Compound; Symmetry; Method; Schottky barrier height for electrons φ_Bn at the GaN(10−10) contact, calculated with r2SCAN and HSE06 band-edge positions [eV]; p-type Schottky barrier height on GaN(10−10) (r2SCAN with HSE06 band edges) [eV]
rock salt HfN; Fm-3m, No. 225; r2SCAN with HSE06's edges; 1.45; 1.75